Within r²SCAN+D3(BJ), an arsenic-for-selenium substitution (As(Se)) (site 1 of 3) in ordered WS0.5Se1.5 (Pmm2) (1 in 12) is found to have a lattice constant a of 3.270 angstrom, a b of 12.83 angstrom, a unit cell dimension c of 5.662 angstrom, a ⟨d⟩ from the doped site to its 3 NNs of 2.524 angstrom and a relative change in volume per atom of -0.496 %.

Within r²SCAN, V3C (Pmmn) is found to have a lattice constant a of 4.184 angstrom, a b of 7.871 angstrom, a unit cell dimension c of 2.797 angstrom, a ρ_calc of 5.942 g/cm^3, a mean nearest-neighbor separation of 1.992 angstrom and a minimum interatomic distance of 1.957 angstrom.

Within r²SCAN, Mg4ZrAg5 (P4/mmm) is found to have a lattice constant a of 3.217 angstrom, a unit cell dimension c of 17.76 angstrom, a ρ_calc of 6.575 g/cm^3, a mean nearest-neighbor separation of 2.867 angstrom and a minimum interatomic distance of 2.846 angstrom.

Zr4FeCu3 (P4/mmm) was studied in GGA-PBEsol, where its lattice constant a equals 3.183 angstrom, its unit cell dimension c equals 13.00 angstrom, its ρ_calc equals 7.710 g/cm^3, its mean nearest-neighbor separation equals 2.766 angstrom and its minimum interatomic distance equals 2.718 angstrom.

A copper-for-zinc substitution (Cu(Zn)) in LiNbO3-type ZnGeO3 (1 in 8) was studied in r²SCAN, where its lattice constant a equals 5.014 angstrom, its unit cell dimension c equals 13.06 angstrom, its ⟨d⟩ from the doped site to its 3 NNs equals 2.009 angstrom and its relative change in volume per atom equals 0.037 %.

Within r²SCAN, Sb substituting for Pb (site 2 of 2) in Pb2SeTe (C2/m) (1 in 18) (remark: doubtful: the cells may differ in a second way, such as a distortion that only some of them made, so their differences needn't come from the stated change) is found to have a lattice constant a of 7.759 angstrom, a b of 13.49 angstrom, a unit cell dimension c of 7.909 angstrom, a ⟨d⟩ from the doped site to its 6 NNs of 3.113 angstrom and a relative change in volume per atom of 0.816 %.

Within GGA-PBEsol, a copper-for-iron substitution (Cu(Fe)) (next to 8 Fe) in D03 Fe3Ga (Fm-3m) (1 in 24) is found to have a lattice constant a of 5.668 angstrom, a ⟨d⟩ from the doped site to its 8 NNs of 2.446 angstrom and a relative change in volume per atom of 0.060 %.

Within r²SCAN, a gallium-for-zinc substitution (Ga(Zn)) in monoclinic ZnWO4 (1 in 4) is found to have a lattice constant a of 4.641 angstrom, a b of 5.689 angstrom, a unit cell dimension c of 4.925 angstrom, a ⟨d⟩ from the doped site to its 6 NNs of 2.020 angstrom and a relative change in volume per atom of -1.096 %.

Within r²SCAN, Be2Ge2PAs3 (C2) is found to have a lattice constant a of 11.97 angstrom, a b of 5.355 angstrom and a unit cell dimension c of 5.348 angstrom.

Within r²SCAN+rVV10, Re6Cl17F (Cm) is found to have a lattice constant a of 14.45 angstrom, a b of 10.18 angstrom and a unit cell dimension c of 8.991 angstrom.

Mg2Zn3STe4 (R3m) was studied in r²SCAN, where its lattice constant a equals 4.306 angstrom, its unit cell dimension c equals 52.80 angstrom, its ρ_calc equals 4.625 g/cm^3, its mean nearest-neighbor separation equals 2.595 angstrom and its minimum interatomic distance equals 2.445 angstrom.

ordered GaP0.5As0.5 (P21/m) was studied in HSE06, where its lattice constant a equals 6.822 angstrom, its b equals 3.934 angstrom, its unit cell dimension c equals 6.910 angstrom, its ρ_calc equals 4.653 g/cm^3, its mean nearest-neighbor separation equals 2.355 angstrom and its average bond length from Ga to its 4 closest atoms equals 2.443 angstrom.

Within r²SCAN, Mg substituting for Cu in theta-Al2Cu (I4/mcm) (25% Mg) is found to have a lattice constant a of 6.142 angstrom, a unit cell dimension c of 4.920 angstrom, a ⟨d⟩ from the doped site to its 10 NNs of 2.685 angstrom and a relative change in volume per atom of 7.443 %.

LuCu2O4 (I41/a) was studied in r²SCAN, where its lattice constant a equals 5.564 angstrom and its unit cell dimension c equals 9.488 angstrom.

A gallium-for-magnesium substitution (Ga(Mg)) (4-fold site) in Mg3Nb6O11 (P-3m1) (1 in 6) was studied in r²SCAN, where its lattice constant a equals 6.035 angstrom, its unit cell dimension c equals 7.462 angstrom, its ⟨d⟩ from the doped site to its 4 NNs equals 1.885 angstrom and its relative change in volume per atom equals -0.519 %.

Within r²SCAN, Cd3Hg3S4Te2 (P3m1) is found to have a lattice constant a of 4.326 angstrom and a unit cell dimension c of 21.26 angstrom.

Within r²SCAN, CrSbSe (P213) is found to have a lattice constant a of 6.403 angstrom.

Within r²SCAN, an antimony-for-tin substitution (Sb(Sn)) in a sheet of ordered Sn0.5Ge0.5Se2 (1 in 4) is found to have a lattice constant a of 6.418 angstrom, a b of 7.489 angstrom, a thickness t measured between outermost atomic centres of 3.136 angstrom, a ⟨d⟩ from the doped site to its 6 NNs of 2.719 angstrom and a relative change in area per atom of 0.063 %.

Hg substituting for Ag in Ag2MnF6 (C2/m) (1 in 6) was studied in GGA-PBEsol, where its lattice constant a equals 5.542 angstrom, its b equals 9.256 angstrom, its unit cell dimension c equals 4.819 angstrom, its ⟨d⟩ from the doped site to its 6 NNs equals 2.363 angstrom and its relative change in volume per atom equals 1.639 %.

Within GGA-PBEsol, AcMnOTe2 (C2/m) (remark: not the ground state) is found to have a lattice constant a of 12.07 angstrom, a b of 4.160 angstrom and a unit cell dimension c of 9.154 angstrom.

Within r²SCAN, a rhenium-for-magnesium substitution (Re(Mg)) in MgAl2O4 (Cmcm) (1 in 6) is found to have a lattice constant a of 2.792 angstrom, a b of 9.242 angstrom, a unit cell dimension c of 9.425 angstrom and a relative change in volume per atom of 1.938 %.

Within r²SCAN, Hf6MnAs2 (P-62m) is found to have a lattice constant a of 7.370 angstrom and a unit cell dimension c of 3.641 angstrom.

Within r²SCAN, Ga substituting for Pd in PdIn (Pm-3m) (1 in 16) is found to have a lattice constant a of 3.279 angstrom, a ⟨d⟩ from the doped site to its 8 NNs of 2.903 angstrom and a relative change in volume per atom of 1.080 %.

A phosphorus-for-tellurium substitution (P(Te)) (site 2 of 3) in Ba2GaTe4 (P21/m) (1 in 16) was studied in r²SCAN, where its lattice constant a equals 8.133 angstrom, its b equals 6.699 angstrom, its unit cell dimension c equals 9.910 angstrom, its mean dopant–nearest-neighbour distance equals 2.243 angstrom and its relative change in volume per atom equals -1.532 %.